Computed values

## amorphous SiO2 with 4.1 OH per nm², Hf atom (in C12H33HfN4; bonded to 4 N, and to 2 O of the surface) of reacted Hf(NEtMe)4 (turned into C12H33HfN4 (with H from the slab, on O)), coverage 0.69 per nm²
r2SCAN ΔSCF on r2SCAN+rVV10 geometries results
remark: not checked against measurements; one small patch, and a learned potential made the glass; the surface is metastable, as it has a lower form; other products may be lower; less sure for a transition metal in a compound
shift in Hf 4f7/2 binding energy from that of Hf with 4 N nearest neighbours in Hf(NEtMe)4 vapour: 0.13 eV
initial-state part of the Hf 4f7/2 shift (relative to Hf bonded to 4 N in gaseous Hf(NEtMe)4): 0.68 eV
final-state (screening) part of the Hf 4f7/2 shift (relative to Hf bonded to 4 N in gaseous Hf(NEtMe)4): -0.55 eV

## clean m-HfO2(-111), surface Hf atom (bonded to 6 O, and to O of the adsorbate; 1.3 Å below the adsorbate-free surface's top heavy atom) beside intact adsorbed iPrOH, coverage 0.76 per nm²
r2SCAN ΔSCF on r2SCAN+rVV10 geometries results
remark: its lab check passed, but had no case like this; less sure for a transition metal in a compound
Hf 4f7/2 binding energy shift relative to the substrate peak: 0.06 eV
Hf 4f7/2 initial-state shift vs. the substrate line: -0.03 eV
Hf 4f7/2 XPS shift due to final-state effects, measured from the substrate's own peak: 0.09 eV

## clean anatase-TiO2(101) slab, Hf atom (in C6H18HfN3; bonded to 3 N, and to 3 O of the surface) of the adsorbed product of the step Hf(NMe2)4 → Hf(NMe2)3* + NMe2*, coverage 0.86 per nm²
PBEsol ΔSCF on r2SCAN+rVV10 geometries results
remark: not checked against measurements; the product may have lower forms; less sure for a transition metal in a compound
Hf 4f7/2 BE shift vs. Hf coordinated by 4 N in a free TDMAH molecule: 1.47 eV

## am-Al2O3 with a surface OH concentration of 7.2 per nm², Hf atom (in C12H33HfN4; bonded to 4 N, and to O of the surface) of reacted Hf(NEtMe)4 (turned into C12H33HfN4 (with H from the slab, on O)), coverage 0.45 per nm²
HSE06 ΔSCF on r2SCAN+rVV10 geometries results
remark: not checked against measurements; one small patch, and a learned potential made the glass; the surface is metastable, as it has a lower form; other products may be lower; less sure for a transition metal in a compound
shift in Hf 4f7/2 binding energy from that of Hf with 4 N nearest neighbours in Hf(NEtMe)4 vapour: 0.65 eV